Simulation summary

Formula; Space group; System; Functional; Remark; Result
2H-MoS2; -; defect pair of the H interstitial and a F-on-S substitution, 2H polytype, at the measured lattice, charge 0, Cs symmetry; DFT (PBEsol); -; "bond length H-Mo (at the defect) 1.661 Å; bond length F-H (at the defect) 1.718 Å"
Pca2₁ Hf0.5Zr0.5O2 with Gd on 12.5% and Ta on 12.5% of the cation sites; -; stress-free, one quasi-random Hf12Zr12Gd4Ta4O64 cell, single domain, axis 1 the long one and 3 along the polarization as counted from fluorite; hybrid DFT (HSE06); not checked against measurements; "piezoelectric constant e33 -1.79 C/m²; piezoelectric constant e31 -2.77 C/m²; piezoelectric constant e32 -1.89 C/m²; piezoelectric constant e15 -0.43 C/m²; piezoelectric constant e24 0.61 C/m²"
O at an interstitial site in amorphous In-Ga oxide (In:Ga = 1:1 at. ratio); -; at a site where it rests at charge 0 as a peroxide ion, with O bonded to Ga at 1.93 Å, and O bonded to Ga at 1.87 Å, Ga at 1.91 Å; HISS; "a learned potential made the glass; not checked against measurements, and a related check on crystals missed; a single hole may be bound too weakly; one site in one model"; effective correlation energy U -0.55 eV
near-interface H interstitial in SiO2/Si(110); -; 5.2 Å into the amorphous SiO2 from interface 2, bonded to 1 O at charge +1, bonded to 1 Si at charge -1; DFT (r2SCAN); "one site in one model; a metastable level in HSE06; a lower state of another sort isn't counted; its depth differs with its charge; the same calculation in HSE06 missed its lab check"; transition level above valence band of Si (0/-1) 0.34 eV
reaction MoF2(NH2)(g) + e⁻ → MoF2(g) + NH2⁺(g) + 2e⁻; -; -; CCSD(T)//ωB97X-D3(BJ); not checked against measurements; thermochemical threshold energy at 0 K 14.90 eV
Ta2C; P-3m1; dissolved Ni, rich limits set by the pure elements or spontaneous vacancies, ignoring other compounds; PBEsol on r2SCAN geometries; not checked against measurements; "equilibrium activation energy of diffusion as an interstitial, from its most stable site (Ta-rich) 3.43 eV; equilibrium activation energy of diffusion as an interstitial, from its most stable site (C-rich) 4.43 eV"
a C dangling bond (backed by three Si) near the interface of SiO2 on the polar faces of 4H-SiC; -; 0.8 Å into the 4H-SiC from interface 2, the C face, (000-1), of 4H-SiC against SiO2, total charge 0, reaction: C-H + HF → C-F + H2; hybrid DFT (HSE06); "one path at one site in one model; more than one step, with one saddle converged; not checked against measurements"; "forward barrier 5.51 eV; reverse barrier 3.31 eV"
amorphous 2:1:2 indium-gallium-zinc oxide; -; "Zn atom (neighbours O at 1.92, 1.92, 2.02 and 2.09 Å; nearest metal Zn at 2.98 Å; 2.65 Å from the defect) at interstitial H (charge +1; as a hydroxyl; nearest metals In at 2.6 Å, Zn at 2.7 Å, In at 2.7 Å, In at 2.7 Å and In at 2.8 Å)"; LAK ΔSCF on r2SCAN geometries; "not checked against measurements; a learned potential made the glass; without the cell's charged background, about 0.2 eV higher per unit of positive charge"; core-level Zn 2p binding-energy shift (relative to its element's mean in the defect-free film) 0.15 eV
gas-phase reaction AsH2(NH2) → AsH + NH3; -; -; ωB97M(2)//PBE0-D3(BJ); "not checked against measurements; the products need a change of spin"; activation enthalpy at 298 K (one step) 201.2 kJ/mol
bare W(110); -; "reaction MoCl5 → MoCl5* (between the inhibitors) at a full inhibitor layer of ethanol (bound by EtOH → C2H5O* + ½ H2; 6.7 per nm²), 1.48 nm² cell, gas at 10 Pa"; transition-state theory on rev-vdW-DF2//r2SCAN+rVV10; "not checked against measurements; each molecule is taken to wait as the bound ion; from a constrained structure, not a true saddle; the adsorbed precursor is ionized, so this holds only at about one per cell; the inhibitors move aside, over an unknown barrier; the product can fall back, so it assumes a further step that takes 1 s; the top may be a constrained point on the way into the layer; with estimated vibrations"; "log10 of the net rate per site in s⁻¹, ignoring competing reactions (250 °C) -6.4; log10 of the net rate per site in s⁻¹, ignoring competing reactions (400 °C) -6.2; log10 of the net rate per site in s⁻¹, ignoring competing reactions (550 °C) -7.7"
amorphous InGaZnO4 cooled from the melt at 270 K/ps; -; "In atom (bonded to 4 O and 1 H; to 6 O without the defect; 1.93 Å from the defect) at interstitial H (charge -1; as H on metal; nearest metals In at 1.9 Å, In at 1.9 Å, Zn at 2.9 Å, Ga at 3.1 Å and Zn at 3.7 Å)"; HSE06 on r2SCAN geometries; "such values missed their lab check, which had only other elements; a learned potential made the glass; usually not the lowest form at this charge; the sign means little, as η is near 1"; quadrupole coupling C_Q of ¹¹⁵In 239 MHz
Sr3Au2; R-3, no. 148; r2SCAN structure; DFT (r2SCAN); -; mean Fermi velocity 3.78 ×10⁵ m/s
diamond cubic Si; Fd-3m; interstitial Ca, charge +1, spin 1/2, about C3v symmetry, nucleus: Si with 4 Si at 2.34 to 2.49 Å and 1 Ca at 2.81 Å, 2.81 Å from the atom with the most spin, mean of 3 alike; hybrid DFT (HSE06); "probably depends on the cell's size; the isotropic part lacks core polarization"; "principal ²⁹Si hyperfine value (smallest in size) 0.92 MHz; principal ²⁹Si hyperfine value (middle in size) 4.06 MHz; principal ²⁹Si hyperfine value (largest in size) 4.40 MHz"
dissociative electron capture by gaseous TiI2 to give TiI⁻ and atomic iodine; -; -; PBE0-D3(BJ)//ωB97X-D3(BJ); not checked against measurements; thermochemical threshold energy at 0 K 2.47 eV
(101) surface of α-cristobalite SiO2 bearing 2.4 trimethylsiloxy and 2.4 OH groups per nm²; -; etch step (*O)Si(CH3)3 + FNO(g) → (*O)SiF(CH3)2 + CH3(NO)(g) (FNO replacing CH3), 1.63 nm² cell; transition-state theory on RPBE//r2SCAN+rVV10; "r2SCAN+rVV10 missed its lab check on barriers; a lower path may exist"; "log10 of the rate of crossing the barrier in s⁻¹ (from the gas at 1 Torr, per free site, 25 °C) -31.9; log10 of the rate of crossing the barrier in s⁻¹ (from the gas at 1 Torr, per free site, 250 °C) -18.0; log10 of the rate of crossing the barrier in s⁻¹ (from the gas at 1 Torr, per free site, 600 °C) -10.4"
(2×2)-O_hcp/Ru(0001) at θ_O = 0.25; -; Cl atom (bonded to 3 Ru of the surface) of reacted SiH2Cl2 (split into ClHSi (on O and Ru), H (on Ru) and Cl (on Ru)), coverage 0.99 per nm²; r2SCAN on r2SCAN+rVV10 geometries; other products may be lower; "Bader charge of Cl (ground state) -0.42 e; Bader charge of Cl (with the core hole, counting its charge) 0.00 e; adsorbate's gain of Bader electrons with the core hole (which overstates the charge transfer) 0.62"
Hf2Si; I4/mcm, no. 140; -; RPBE; not checked against measurements; "electron-phonon coupling constant λ 0.279; transport electron-phonon coupling constant λ_tr (along a) 0.261; transport electron-phonon coupling constant λ_tr (along c) 0.321; logarithmic average phonon energy ω_log 15.2 meV"
SiHCl3* → SiCl3* + H* step on the Si-terminated PtSi(011) slab (axes b < a < c); -; -; optB88-vdW//rev-vdW-DF2; not checked against measurements; reaction energy (each species adsorbed separately) -1.28 eV
rhombohedral InGaZnO4 (R3m) with Zr substituting for 11.1% of the In (1.4×10²¹ dopants per cm³); -; crystal with Ga and Zn in separate layers, periodic array of neutral dopants, at the undoped r2SCAN lattice, no spin-orbit coupling; LAK on r2SCAN geometries; the same calculation in HSE06 missed its lab check; "rise of the absorption edge (undoped host with as many electrons in rigid bands) 1.323 eV; optical effective mass (undoped host with as many electrons in rigid bands) 0.466 m_e; unscreened plasma energy (undoped host with as many electrons in rigid bands) 2.01 eV"
single In impurity atom in glassy SiOₓ with x = 1.5; -; charge +3, Fermi level at mid-gap, mean over cells' lowest sites; DFT (r2SCAN); "not checked against measurements; the glass is a bond-switching model; charge or spin leaves the guest in some cells"; "solution energy (against bulk In) 6.08 eV; solution energy (against a free In atom) 3.69 eV"
amorphous In-Ga-Zn oxide (In:Ga:Zn = 4:2:3); -; "In atom (bonded to 5 O; 3.06 Å from the defect) at an O vacancy (charge 0; the missing O was bonded to 3 In and 1 Zn; nearest metals In at 1.8 Å, Zn at 1.8 Å, In at 2.5 Å, In at 3.1 Å and Zn at 3.6 Å)"; DFT (r2SCAN); "such values missed their lab check, which had only other elements; a learned potential made the glass; the sign means little, as η is near 1"; "quadrupole coupling C_Q of ¹¹⁵In 241 MHz; field-gradient asymmetry η 0.91"
amorphous-phase In2O3; -; "O vacancy (charge +1; the missing O was bonded to 4 In; nearest metals In at 2.0 Å, In at 2.3 Å, In at 2.4 Å, In at 2.8 Å and In at 4.0 Å)"; DFT (r2SCAN); "not checked against measurements; a learned potential made the glass; it may ionize in a larger cell; this form is never the stable one in HSE06"; "standard deviation of the whole ESR pattern from In, Ga and H hyperfine splittings 341.5 mT; standard deviation of the whole ESR pattern from In, Ga and H hyperfine splittings (without the nucleus that adds most) 38.6 mT; participation ratio of the spin (as a share of a cell of about 180 atoms) 0.052"
the gas-phase dissociative ionization e⁻ + AlF(NH2) → Al(NH2) + F⁺ + 2 e⁻; -; -; CCSD(T)//ωB97X-D3(BJ); not checked against measurements; thermochemical threshold energy at 0 K 22.25 eV
isolated neutral B–C diatomic system; -; lowest electronic state found, relative to the separate atoms; scalar-relativistic r2SCAN; not checked against measurements; "interaction energy (0.05 Å apart) 6367.2 eV; interaction energy (0.07 Å apart) 4097.9 eV; interaction energy (0.1 Å apart) 2489.9 eV; interaction energy (0.125 Å apart) 1781.9 eV; interaction energy (0.15 Å apart) 1329.2 eV; interaction energy (0.2 Å apart) 794.4 eV"
cubic diamond (C); -; defect pair of the H interstitial and substitutional Ge, charge +1, atom: Ge with 4 C at 1.77 to 1.79 Å, part of the defect; PBEsol ΔSCF on r2SCAN geometries; such values missed their lab check; core-level Ge 2p binding-energy shift (relative to Ge on C's site at charge 0) 0.92 eV
Si substituting for Al at the coincidence interface of NiAl(110) with two sheets of graphene; -; substituting on the most open Al site, one solute atom per 1.04 nm², matched at 9:20 surface cells, rotated by 30°, graphene strained by 0.8% and -1.2%; r2SCAN+rVV10; "not checked against measurements; an idealized interface, with no sites tried inside the graphene"; segregation energy from a substitutional site in bulk NiAl (negative if bound) -0.30 eV
polar orthorhombic (Pca21) ZrO2 with Ce on 6.25% of the cation sites; -; (001) film at -2% biaxial strain, one quasi-random Zr30Ce2O64 cell, uniform polarization reversal with oxygen crossing the cation planes, through Pbcm; r2SCAN+rVV10; "this method missed its lab check; real films switch at far lower fields"; "intrinsic coercive field from the path's steepest slope (forward) 15.5 MV/cm; intrinsic coercive field from the path's steepest slope (backward) 14.9 MV/cm"
Si0.5Ge0.5(100) 2×1 with a single H bonded to each dimer atom; -; etch step (*Ge)2(*SiH)GeH + HCl(g) → (*Ge)2GeHCl + *SiH2 (HCl breaking the Ge-Si dimer bond), 1.22 nm² cell; transition-state theory on HSE06-D3(BJ)//r2SCAN+rVV10; "r2SCAN+rVV10 missed its lab check on barriers; one random arrangement of the alloy"; "log10 of the rate of crossing the barrier in s⁻¹ (from the gas at 1 Torr, per free site, 25 °C) -17.3; log10 of the rate of crossing the barrier in s⁻¹ (from the gas at 1 Torr, per free site, 250 °C) -8.5; log10 of the rate of crossing the barrier in s⁻¹ (from the gas at 1 Torr, per free site, 600 °C) -3.7; log10 of the rate constant of crossing the barrier in s⁻¹ (from the adsorbed state, 25 °C) -11.8; log10 of the rate constant of crossing the barrier in s⁻¹ (from the adsorbed state, 250 °C) -2.0"
HF/MgO(100) (8.5 molecules nm⁻² adsorbed on the clean surface); -; removal of one surface atom as MgF2(g), 1.41 nm² cell; r2SCAN+rVV10; "not checked against measurements; a rebuilt layer, which a real surface needn't reach; an upper bound"; removal energy (at the easiest site found, with any ligands taken from the surface) 5.70 eV
the reaction Ti(CH3CH(CH2)CH3)CpCl2* → Ti(CH3C(CH2)CH3)CpCl2* + H* on Al-terminated Al3Ti(110); -; -; optB88-vdW//rev-vdW-DF2; "the same calculation in rev-vdW-DF2 missed its lab check; the barrier may be too low, as DFT didn't follow the whole path"; activation barrier from the adsorbed reactant 0.66 eV
adlayer of iPr-dad on Co(0001); -; 1.33 nm² cell, iPr-dad: 1,4-diisopropyl-1,4-diazabutadiene; r2SCAN+rVV10//rev-vdW-DF2; "not checked against measurements; a forced packing, past saturation; its magnetic state may differ from rev-vdW-DF2's"; mean adsorption energy per adsorbate (negative if bound) (3.0 per nm²) -0.94 eV
BH2OC(CH3)(CHC(CH3)(O))(ads) on Rh(211); -; -; optB88-vdW//rev-vdW-DF2; "the same calculation in rev-vdW-DF2 missed its lab check on binding energies; some starts fell apart, so it may be short-lived"; "harmonic free energy of adsorption at 10 Pa (200 °C) -1.14 eV; harmonic free energy of adsorption at 10 Pa (300 °C) -0.83 eV; harmonic free energy of adsorption at 10 Pa (400 °C) -0.54 eV"